Q: What does DFT (r2SCAN) give for an added Sn atom in CoSi2 [Fm-3m] (having taken the site of one Si, which it pushed off) (remark: not checked against measurements; a lower pair with a displaced host atom isn't counted)?
A: The formation energy relative to the most stable Sn site in the extreme Co-rich limit, where a native defect has zero formation energy is 1.76 eV, the formation energy relative to the most stable Sn site in the extreme Si-rich limit, where a native defect has zero formation energy is 1.29 eV and the ΔE_f relative to the most stable Sn site (midpoint chemical potentials) is 1.52 eV.